[ωB97M-V//ωB97X-D3(BJ)] gas-phase reaction MoO2Br2 + SiCl(OSiH3)3 → MoO(OSi(OSiH3)3)Br2Cl, second reactant: a molecular model of a chloride; surface modeled: silica (remark: not checked against measurements; the new group bends back onto the metal, which a surface may not allow): enthalpy of reaction at 298 K = -39.9 kJ mol⁻¹, ΔG of reaction at 100 °C and 1 bar = 43.8 kJ mol⁻¹, ΔG of reaction at 200 °C and 1 bar = 65.9 kJ mol⁻¹, ΔG of reaction at 300 °C and 1 bar = 87.8 kJ mol⁻¹, ΔG of reaction at 400 °C and 1 bar = 109.3 kJ mol⁻¹
[HSE06 on r²SCAN geometries] a-InGaZnO4 obtained at a quenching rate of 270 K ps⁻¹, O atom (bonded to 1 In and 2 Ga; 2.63 Å from the defect) at an O vacancy holding one H (charge +1; as H on metal; the missing O was bonded to 2 In and 1 Zn; nearest metals Zn at 1.9 Å, In at 2.1 Å, In at 2.3 Å, Ga at 3.2 Å and Ga at 3.3 Å) (remark: such values missed their lab check; a learned potential made the glass): ¹⁷O quadrupole coupling C_Q (eQV_zz/h) = 5.51 MHz
[LAK on r²SCAN geometries] amorphous In-Ga oxide (In:Ga = 1:1), O atom (bonded to 1 In and 2 Ga; 3.28 Å from the defect) at an O vacancy holding one H (charge -1; as H on metal; the missing O was bonded to 1 In and 2 Ga; nearest metals In at 1.5 Å, Ga at 1.7 Å, Ga at 2.7 Å, Ga at 3.5 Å and In at 3.7 Å) (remark: such values missed their lab check; a learned potential made the glass; metals trap two of the electrons, and in HSE06 such forms are almost never as stable as charge +1): ¹⁷O quadrupole coupling C_Q (eQV_zz/h) = 4.82 MHz
[ωB97M-V//ωB97X-D3(BJ)] gas-phase dissociation RhCp(CO)(NMe3)⁺ → RhCp(NMe3) + CO⁺ (remark: not checked against measurements): ΔE of dissociation at 0 K = 10.21 eV
[optB88-vdW//r²SCAN+rVV10] bare Cu(111), reaction [C5H9O2]* + HfCp(NMe2)3 → NMe2* + [C5H9O2]Hf(C5H5)(NMe2)2* (HfCp(NMe2)3 = (cyclopentadienyl)tris(dimethylamido)hafnium) at a full inhibitor layer of pivalic acid (bound by tBuCOOH → C5H9O2* + ½ H2; 3.4 per nm²), 1.48 nm² cell (remark: not checked against measurements; a higher saddle may lie on the way; a surface atom is drawn up, over an unknown barrier; an unconfirmed saddle): saddle-point energy relative to the isolated reactants = 1.46 eV, reaction barrier from the adsorbed state = 2.30 eV
[HSE06-D3(BJ)//r²SCAN+rVV10] 4H-SiC(0001) surface with each topmost Si atom terminated by one H atom, etch step (*C)3SiH + HF(g) → (*C)2SiHF + *CH (HF breaking the Si-C back bond), in-plane cell area of 0.98 nm² (remark: on the hexagonally stacked one of this polytype's two terraces): calculated electronic band gap of the thin slab prior to the step, with surface states included = 3.44 eV, energy of the highest occupied state of the initial slab, referenced to vacuum = -6.51 eV, slab conduction band minimum (CBM) including surface states, relative to vacuum, before reaction = -3.07 eV, calculated E_gap (thin slab, incl. surface states, TS) = 3.39 eV, calculated post-reaction thin-slab bandgap (products adsorbed, surface states included) = 3.39 eV
[HISS] an O vacancy holding two H in amorphous In-Ga-Zn oxide (In:Ga:Zn = 1:4:1), mean over sites, Fermi level at the conduction band minimum, against ½O2 and ½H2 (remark: a learned potential made the glass; not checked against measurements): formation energy in charge state +2 = 4.68 eV, formation energy in charge state 0 = 4.26 eV
[r²SCAN+rVV10] SiOCH, modeled as methylated amorphous SiO2 with 2.8 Si-CH3 and 1.4 OH per nm², reaction O-H* + Mo(NMe2)4 → O-Mo(NMe2)3* + HNMe2 (Mo(NMe2)4 = tetrakis(dimethylamido)molybdenum), supercell area of 1.45 nm² (remark: one patch of a glass that a learned potential made; the slab may have a lower form): transition-state Bader charge of the reacting O atom = -1.54 e, transition-state Bader charge of the reacting H atom = 0.59 e, transition-state Bader charge of the reacting Mo atom = 1.87 e, transition-state Bader charge of the reacting N atom = -1.17 e
[HSE06+D3(BJ)//r²SCAN+rVV10] single Ir adatom on hydroxylated monoclinic HfO2(-111), with 2.3 terminal OH and 2.3 bridging OH per nm², any adsorbate–surface reaction included (remark: the same calculation in r2SCAN+rVV10 missed its lab check; it reacts with the surface, and a lower structure may well be missing): E_bind vs. free atom (> 0 if bound) = 3.32 eV
[r²SCAN] rutile (titanium(IV) oxide), N_i center: Bader charge of the N atom in charge state +3 = 0.53 e, Bader charge of the N atom in charge state -1 = -0.67 e, Bader charge of the N atom in charge state -3 = -1.27 e
[LC-ωPBE-D3(BJ)/SMD//B3LYP-D4] the aqueous oxidation of the Ge-Si bond of Ge(SiH3)(OH)2-SiH3 (a cluster model of SiGe) by HO2⁻, 1 further explicit water, etchant at 1 mol/L, an alternative to the lowest path found, multistep oxidation (remark: this method missed its lab check; rough, as a constrained structure stands in for a saddle; with so few waters the separated reactants lie too high, so the etchant seems too reactive; ωB97M-V's barriers for Ge and SiGe are far above those from measured etch rates): ΔG‡(25 °C, largest rise from reactants or any earlier minimum) = 49.9 kJ mol⁻¹
[optB88-vdW//r²SCAN+rVV10] bare Ru(0001), reaction Hf(OiPr)4 → C12H27HfO4* + H* (by C-H scission; Hf(OiPr)4 = tetraisopropoxohafnium) at a full inhibitor layer of aniline (bound by aniline → C6H6N* + ½ H2; 1.9 per nm²), 1.57 nm² cell (remark: not checked against measurements; an unconfirmed saddle): saddle-point energy relative to the isolated reactants = -0.96 eV, reaction barrier from the adsorbed state = 1.04 eV, ΔE‡ shift of the TS level by the inhibitor (inhibited − uninhibited, best site on each) = 1.16 eV